crystal; case; method; remark; result
dissociation of adsorbed SiF2I2 into adsorbed SiFI2 and F on the Co/Si-terminated CoSi2(110) surface; -; harmonic transition-state theory on RPBE//rev-vdW-DF2; "the path may rise further; only an estimate, as no saddle converged"; "log10 of the backward rate constant in s⁻¹ (300 °C, per site at unit coverages) 5.9; log10 of the reaction probability per collision from the gas (300 °C) -7.4"
reaction Ni(CH2CHCH2)(Cp)* → Ni(cyclo[CCHCHCHCH])(CH2CHCH2)* + H* on Al/Ni-terminated NiAl(110); -; harmonic transition-state theory on rev-vdW-DF2; "this method missed its lab check on barriers; an adsorbate's ring lies on the surface, and has nearly left its metal"; log10 of the backward rate constant in s⁻¹ (300 °C, per site at unit coverages) -1.2
CH3CH2I* → C2H5* + I* on Mo(110) precovered with 5.3 I/nm²; 1.12 nm² surface supercell; harmonic transition-state theory on optB88-vdW//rev-vdW-DF2; "the same calculation in rev-vdW-DF2 missed its lab check on clean surfaces' barriers; the layer rearranges into a higher form than its reference, and a lower one may exist"; log10 of the backward rate constant in s⁻¹ (300 °C, per site at unit coverages) 1.1
Mo(NH2)(PF3)4(ad) → Mo(NH)(PF3)4(ad) + H(ad) on β-Mo2N(001) (Mo/N-terminated); -; harmonic transition-state theory on RPBE//rev-vdW-DF2; a bond is so stretched that an adsorbate may be little more than its pieces; log10 of the backward rate constant in s⁻¹ (300 °C, per site at unit coverages) 2.6
reaction Ru(Me-amd)* → Ru* + Me-amd* on Ru(10-15) precovered with 13.3 O per nm²; 1.35 nm² cell, Me-amd: N,N'-dimethylacetamidinate; harmonic transition-state theory on rev-vdW-DF2; "this method missed its lab check on clean surfaces' barriers; the layer rearranges into a higher form than its reference, and a lower one may exist; the search may have missed a lower arrangement of the layer; no saddle, and the path may rise further; may be too fast, as any rise to the separated fragments isn't counted"; log10 of the backward rate constant in s⁻¹ (300 °C, per site at unit coverages) 12.6
reaction AlH(CH3)2* → Al(CH3)2* + H* on Al-terminated γ-TiAl(110) precovered with 17.5 F per nm²; 1.37 nm² surface supercell; harmonic transition-state theory on optB88-vdW//rev-vdW-DF2; "the same calculation in rev-vdW-DF2 missed its lab check on clean surfaces' barriers; the surface itself rearranges; the layer has a lower arrangement that the search missed; the barrier may be too high, as the path starts above the reactants' lowest state; the layer rearranges into a higher form than its reference, and a lower one may exist; the search may have missed a lower arrangement of the layer; may include a further rebuilding of the surface"; log10 of the backward rate constant in s⁻¹ (300 °C, per site at unit coverages) -3.4
reaction SiH4* → SiH3* + H* on Si-terminated IrSi(011) (axes b < a < c) precovered with 4.4 PF3 per nm²; 1.57 nm² surface supercell; harmonic transition-state theory on optB88-vdW//rev-vdW-DF2; "the same calculation in rev-vdW-DF2 missed its lab check on clean surfaces' barriers; an adsorbed state may be short-lived; the saddle is mainly another motion than the bond's breaking"; log10 of the backward rate constant in s⁻¹ (300 °C, per site at unit coverages) 8.5
the reaction N2O* → NO* + N* on Rh(111) precovered with 1.3 hfac per nm²; 1.57 nm² cell, hfac: hexafluoroacetylacetonate; harmonic transition-state theory on RPBE//rev-vdW-DF2; -; "log10 of the backward rate constant in s⁻¹ (300 °C, per site at unit coverages) -5.7; log10 of the reaction probability per collision from the gas (300 °C, if the layer doesn't block it) -10.6"